DFT results

HSE06 on r2SCAN geometries gives a Ga atom (bonded to 4 O; to 5 O without the defect; 2.36 Å from the defect) at an O vacancy (charge +2; the missing O was bonded to 4 Ga; nearest metals Ga at 2.1 Å, Ga at 2.2 Å, Ga at 2.3 Å, Ga at 2.4 Å and Ga at 3.3 Å) in a-Ga₂O₃ (remark: such values missed their lab check; a learned potential made the glass) a ⁷¹Ga quadrupole coupling C_Q (eQV_zz/h) of 18.6 MHz.
LAK on r2SCAN geometries gives a Ga atom (bonded to 4 O; 3.48 Å from the defect) at interstitial H (charge -1; as H on metal; nearest metals Ga at 1.6 Å, Ga at 2.4 Å, Ga at 2.9 Å, Ga at 3.0 Å and Zn at 3.1 Å) in amorphous gallium-zinc oxide (5:1 Ga:Zn) (remark: such values missed their lab check; a learned potential made the glass; usually not the lowest form at this charge) a ⁷¹Ga quadrupole coupling C_Q (eQV_zz/h) of 14.5 MHz.